A free-standing 2D crystal of BiSbS₂I₂ [Pmc2₁] (number of layers: 1) was studied in PBE+D3(BJ), where its energy of cleavage equals 0.56 J/m^2.
Within DFT-PBEsol, Ta3W3Al2 [R32] (remark: doubtful) is found to have a DOS within ~0.4 eV of EF of 0.739 states/eV per atom.
the MnP-type PdSi (010) surface [Pnma] (slab thickness = 3.5 Å) was studied in DFT-PBEsol, where its average nearest-neighbor distance equals 2.325 Å, its film thickness (nucleus to nucleus) equals 1.446 Å and its minimum interatomic distance equals 2.325 Å.
Within DFT-PBEsol, Sc₂In [P6₃/mmc] is found to have a mean atomic volume of 22.2 Å^3/atom.
GaBAs₂ [P3m1] was studied in DFT-PBE, where its unit-cell edge length a equals 3.718 Å, its lattice parameter c equals 12.52 Å, its density ρ equals 5.106 g/cm3, its average nearest-neighbor distance equals 2.226 Å and its minimum interatomic distance equals 2.096 Å.
the AlBN₂ (010) surface [Cm] (slab thickness = 6.7 Å) was studied in PET-MAD-S 1.6 (machine-learned potential), where its surface energy σ equals 2.18 J/m^2.
Bi4S3Te3 [C2/m] was studied in r2SCAN+D4, where its hole eff. mass (directional harmonic avg.) equals 0.105 mₑ.
Within DFT-PBE, a neutral Mo-on-Se antisite defect (Mo_Se) (4-fold site) in Mo₄GaSe₈ [F4̄3m] (calculated in a cell of 26 atoms) is found to have a total magnetization of the cell of 0.000 μ_B and a maximum local spin moment of 0.000 μ_B.